r2SCAN gives an H atom (neighbours Ga at 1.61 Å (which has 3 O), Zn at 2.16 Å (4 O), In at 2.26 Å (5 O); nearest O at 2.42 and 2.67 Å) at an O vacancy holding one H (charge 0; as H on metal; the missing O was bonded to 1 In, 2 Ga and 1 Zn; nearest metals Ga at 1.8 Å, Zn at 2.1 Å, In at 2.3 Å, Ga at 2.4 Å and In at 3.3 Å) in amorphous InGaZnO$_{4}$ (remark: a learned potential made the glass; it may ionize in a larger cell; this form is never the stable one in HSE06) a s contribution to the local spin moment in the PAW sphere of 0.002 electrons.